{"compound": "PdPt14Cu", "space_group": "Amm2, #38", "method": "r2SCAN", "electric field gradient asymmetry η at the palladium nucleus": 0.25}
{"compound": "Fe4Pt5", "space_group": "I4/mmm, #139", "method": "r2SCAN", "electric field gradient asymmetry η at the iron nucleus": 0.01}
{"compound": "NbFeRuIr", "space_group": "Pmmm, #47", "method": "r2SCAN", "electric field gradient asymmetry η at the niobium nucleus": 0.01}
{"compound": "TiRh2Pt", "space_group": "P4/mmm", "method": "r2SCAN", "electric field gradient asymmetry η at the rhodium nucleus": 0.05}
{"compound": "Ta2AuAl", "space_group": "Pmmm", "method": "r2SCAN", "electric field gradient asymmetry η at the tantalum nucleus": 0.07, "gold electric field gradient (V_zz) [×10²¹ V/m²]": -20.0, "electric field gradient asymmetry η at the gold nucleus": 0.61}
{"compound": "Y3MgAgAu2In2", "space_group": "Amm2, #38", "method": "r2SCAN", "electric field gradient asymmetry η at the silver nucleus": 0.04}
{"compound": "RhIrAs6", "space_group": "C2/m, #12", "method": "r2SCAN", "electric field gradient asymmetry η at the rhodium nucleus": 0.10, "iridium electric field gradient (V_zz) [×10²¹ V/m²]": -2.38, "electric field gradient asymmetry η at the iridium nucleus": 0.14, "magnitude of the Ir quadrupole coupling constant [MHz]": 46.9, "highest Ir NQR frequency [MHz]": 23.5}
{"compound": "LaPtAl11", "space_group": "C2/m", "method": "r2SCAN", "electric field gradient asymmetry η at the lanthanum nucleus": 0.46, "platinum electric field gradient (V_zz) [×10²¹ V/m²]": 2.50, "electric field gradient asymmetry η at the platinum nucleus": 0.92}
{"compound": "Fe2IrPt", "space_group": "P4/mmm, #123", "method": "r2SCAN", "electric field gradient asymmetry η at the platinum nucleus": 0.00}
{"compound": "Hf2Co2Pt", "space_group": "P4/mbm", "method": "r2SCAN", "electric field gradient asymmetry η at the hafnium nucleus": 0.42, "electric field gradient asymmetry η at the cobalt nucleus": 0.00}
{"compound": "Fe4Pt", "space_group": "I4/m, #87", "method": "r2SCAN", "electric field gradient asymmetry η at the iron nucleus": 0.08, "platinum electric field gradient (V_zz) [×10²¹ V/m²]": 13.4, "electric field gradient asymmetry η at the platinum nucleus": 0.00}
{"compound": "C7H9AuCl2N", "space_group": "C2/m, #12", "method": "r2SCAN+rVV10", "electric field gradient asymmetry η at the nitrogen nucleus": 0.68}
{"compound": "Au2GeP2", "space_group": "C2/m, #12", "method": "r2SCAN", "electric field gradient asymmetry η at the germanium nucleus": 0.05}
{"compound": "Na4SrHg3F12", "space_group": "Im-3, #204", "method": "r2SCAN", "electric field gradient asymmetry η at the mercury nucleus": 0.22, "magnitude of the Hg quadrupole coupling constant [MHz]": 516, "highest Hg NQR frequency [MHz]": 260}
{"compound": "Ag6SnTe4", "space_group": "Fmm2, #42", "method": "r2SCAN+rVV10", "electric field gradient asymmetry η at the tin nucleus": 0.39}
{"compound": "CaLa2N", "space_group": "R-3m, #166", "method": "r2SCAN+rVV10", "electric field gradient asymmetry η at the nitrogen nucleus": 0.00, "magnitude of the N quadrupole coupling constant [MHz]": 0.056, "highest N NQR frequency [MHz]": 0.042}
{"compound": "KMo3S3", "space_group": "P6_3/m, #176", "method": "r2SCAN", "electric field gradient asymmetry η at the sulfur nucleus": 0.09}
{"compound": "HfAuSi", "space_group": "C2/m", "method": "r2SCAN", "electric field gradient asymmetry η at the hafnium nucleus": 0.32, "gold electric field gradient (V_zz) [×10²¹ V/m²]": -9.07, "electric field gradient asymmetry η at the gold nucleus": 0.56}
{"compound": "LaIr5Si2", "space_group": "Immm, #71", "method": "r2SCAN", "electric field gradient asymmetry η at the silicon nucleus": 0.37}
{"compound": "Ca2Au6GeSi", "space_group": "Pmmn, #59", "method": "r2SCAN", "electric field gradient asymmetry η at the silicon nucleus": 0.47}
{"compound": "Cs2OsBr2Cl4", "space_group": "I4/mmm, #139", "method": "r2SCAN+rVV10", "electric field gradient asymmetry η at the chlorine nucleus": 0.20}
{"compound": "Rb2TlIrCl6", "space_group": "Pmmn, #59", "method": "r2SCAN+rVV10", "electric field gradient asymmetry η at the thallium nucleus": 0.26}
{"compound": "Ag2Au3Zn2", "space_group": "Immm, #71", "method": "r2SCAN", "electric field gradient asymmetry η at the silver nucleus": 0.33}
{"compound": "HfPtGa", "space_group": "P-62c, #190", "method": "r2SCAN", "electric field gradient asymmetry η at the hafnium nucleus": 0.99}
{"compound": "TlLaHgTe3", "space_group": "Cmcm, #63", "method": "r2SCAN+rVV10", "electric field gradient asymmetry η at the thallium nucleus": 0.35}
{"compound": "HfPd2Au6", "space_group": "C2/m, #12", "method": "r2SCAN", "electric field gradient asymmetry η at the hafnium nucleus": 0.66}
{"compound": "PdPt2Te4", "space_group": "C2/m, #12", "method": "r2SCAN", "electric field gradient asymmetry η at the palladium nucleus": 0.36, "platinum electric field gradient (V_zz) [×10²¹ V/m²]": 4.52, "electric field gradient asymmetry η at the platinum nucleus": 0.43}
{"compound": "CrNiPt3", "space_group": "Cmcm, #63", "method": "r2SCAN", "electric field gradient asymmetry η at the chromium nucleus": 0.73}
{"compound": "Sr2CuAu4Ge3", "space_group": "P-4m2, #115", "method": "r2SCAN", "electric field gradient asymmetry η at the strontium nucleus": 0.10}
{"compound": "Pd2Ag5Au4", "space_group": "P2/m", "method": "r2SCAN", "electric field gradient asymmetry η at the palladium nucleus": 0.27}
{"compound": "UScPt6", "space_group": "P4/mmm", "method": "r2SCAN", "electric field gradient asymmetry η at the scandium nucleus": 0.90}
{"compound": "Li2HgGa2Cl6", "space_group": "P-1, #2", "method": "r2SCAN+rVV10", "electric field gradient asymmetry η at the lithium nucleus": 0.33, "mercury electric field gradient (V_zz) [×10²¹ V/m²]": 9.04, "electric field gradient asymmetry η at the mercury nucleus": 0.45}